## PFO adsorbed on the Rh (111) facet
rev-vdW-DF2 results
adsorbate net charge from Bader charge analysis: -0.16 e
adsorption-induced work function change at a coverage of one adsorbate per 1.01 nm²: 0.35 eV
largest harmonic frequency of the adsorbed species: 974 1/cm

## NiCp2 adsorbed on Si(100)-(2×1), with one OH and one H on each dimer, and every OH on the same side of the row, not dissociated, surface concentration 0.85E14 cm-2
r²SCAN+rVV10 results
remark: at best metastable, as a reacted form is lower in r2SCAN+rVV10
Q_Bader(adsorbate), net: 0.02 e
shift in the local vacuum level above the surface upon adsorption: -0.23 eV
magnitude of the net Hirshfeld spin moment on the adsorbate: 1.95 Bohr magnetons